DFT results

[r2SCAN+D3(BJ)-ATM] MgAg5Ga6 (C2/m, No. 12): density of states within about 0.4 eV of the Fermi level = 0.304 states/eV per atom
[hybrid DFT (HSE06)] (100) SrZn2AlSi surface (I4mm, No. 107), 6.4-Å-thick slab: work function = 3.62 eV
[MACE-MPA-0 (machine-learned potential)] Sc2RhGeSi (C2/m, No. 12): bulk modulus = 106 GPa
[optB88-vdW] Pd2AgSe4 (Fd-3m), neutral Se vacancy, 56-atom cell, from the pure elements (remark: doubtful: it includes the strain energy of another functional's geometry): formation energy = 1.01 eV
[DFT (r2SCAN)] CaBi2RuO6 (R3, No. 146), neutral interstitial F atom, 30 atoms/cell: density of states within about 0.4 eV of the Fermi level = 0.141 states/eV per atom, spin polarisation near the Fermi level = -93.04 %, net spin moment of the cell = 7 μB, largest spin moment on one atom = 1.588 μB
[DFT (r2SCAN)] (11-20) GaSiO3 surface (P-31m, No. 162), 9.4-Å-thick slab: surface energy = 1.28 J/m²
[CAM-B3LYP] ZnInAlTe4 (I-4), Hf substituting for In, 1 in 5: net spin moment of the cell = 1 μB, largest spin moment on one atom = 0.623 μB
[TASK] (100) Sc2Co2Si surface (C2/c, No. 15), 12.7-Å-thick slab: density of states within about 0.2 eV of the Fermi level = 0.807 states/eV per atom
[hybrid DFT (HSE06)] NiAg2Cu5 (Pmmm, No. 47), Zn-for-Cu substitution (next to 2 Ag and 10 Cu), on 1 of 20 sublattice sites: density of states within about 0.4 eV of the Fermi level = 0.255 states/eV per atom
[HISS] A15 V3Au (Pm-3n), Zn substituting for Au, 1 in 8: density of states within about 0.4 eV of the Fermi level = 0.550 states/eV per atom
[r2SCAN+SOC] La4Ir3Cu (Pmm2, No. 25), neutral Cu on the Ir site (site 2 of 3), 32-atom host supercell, chemical potentials taken from the elemental phases (remark: doubtful: it includes the strain energy of another functional's geometry): formation energy = 0.71 eV
[PET-MAD-S 1.6 (machine-learned potential)] In5Ga2Sn4 (C2/m), neutral Ga vacancy, 33-atom cell, from the pure elements: formation energy = -0.01 eV